First-principles data

## tantalum(V) oxide in Cmmm, no. 65, Er atom occupying a Ta lattice site, substitution level 1/12
MS1 results
remark: doubtful
calculated maximum bandgap in the neighbourhood of the Fermi energy: 1.414 eV
lab value: undoped Ta2O5 (orthorhombic): band gap = 4.1 eV

## strontium hexafluorogermanate in R-3, no. 148, neutral Ge monovacancy, cell size N_atoms = 32
hybrid DFT (HSE06) results
remark: doubtful
calculated maximum bandgap in the neighbourhood of the Fermi energy: 3.577 eV